Calculated properties

Task: estimate the M06-SX result for Ag2C2N2TeS in Pmn21 (remark: doubtful: it includes the strain energy of another functional's geometry).
Answer: energy of mixing ΔE_mix (reference states: AgCNS and AgCNTe, both in space group Pnnm) 15.04 meV per atom